Computed values

With MS-PBEl, we obtain for ZnCdSSe (Cm) (at 1 GPa) a mean atomic volume of 24.1 Å³ per atom.

Calculations on tetragonal ordered Hg0.5Zn0.5PbAs2 (I-4) with PBEsol yield a mean atomic volume of 27.9 Å³ per atom.

With LDA, we obtain for monoclinic Al1 Bi1 Se1 (P21/m) (remark: doubtful: it includes the strain energy of another functional's geometry) a ΔE_f of -0.38 eV atom⁻¹.

With PET-OMAD-S (machine-learned potential), we obtain for monoclinic Cd3 Ga1 In2 P3 Se3 (Cm) a ΔE_f of -0.39 eV atom⁻¹.

Calculations on trigonal As2 Mg1 Zn2 (P-3m1) with HLE17 yield a harmonic average of the effective mass of holes over crystal directions of 0.209 m_e.

Calculations on cubic Ir1 Mg1 Ti1 Zn1 (F-43m) with PET-OMAD-S (machine-learned potential) yield a bulk modulus K of 143 GPa.

Calculations on hexagonal Ir1 K1 S2 (P63/mmc) with PET-OMAD-S (machine-learned potential) yield a mean atomic volume of 19.4 Å³ per atom.

With r2SCAN, we obtain for rhombohedral As2 Ga6 In1 P5 (R3m) (-1.5% strain applied along the [11-20] axis) (remark: without LO-TO splitting) a highest-frequency Γ mode without LO–TO splitting of 384 cm⁻¹.

With r2SCAN, we obtain for IrPSe (P213) a ΔE_f of -0.74 eV atom⁻¹.

Calculations on L21 MnRh2Ti (using the MnRh2Ga cell parameters) with r2SCAN yield a net magnetization of 1.23 μB/atom.

With LDA, we obtain for trigonal ordered TaSnS3.5Se0.5 (P3m1) (-1.5% strain applied along the [11-20] axis) an electronic DOS in a window of about ±0.4 eV centered on the Fermi energy of 0.307 states/eV per atom.

With r2SCAN, we obtain for rhombohedral Mg1 N2 Ti1 (R-3m) (+1% biaxial strain parallel to (0001)) a theoretical band gap of 0.72 eV.

Calculations on tetragonal ordered BaScAs0.25P0.75 (I4mm) with PBEsol yield a bulk modulus K of 25 GPa.

With PBEsol, we obtain for trigonal As2 Ga1 In2 P1 (P3m1) a G_H of 32.19 GPa, a Young's modulus (Voigt–Reuss–Hill average) of 82.41 GPa, an elastic stiffness coefficient c11 of 110.0 GPa, an elastic stiffness coefficient c12 of 40.66 GPa, an elastic stiffness coefficient c13 of 34.62 GPa and an elastic stiffness coefficient c33 of 122.2 GPa.

With HSE06, we obtain for rhombohedral Ag3 Au3 O4 (R-3m) a ΔE_f of 0.16 eV atom⁻¹.

With PBEsol, we obtain for tetragonal Mo1 Ru4 Ti3 (P4/mmm) a lowest zone-center optical phonon frequency (negative if imaginary) of 85.52 cm⁻¹.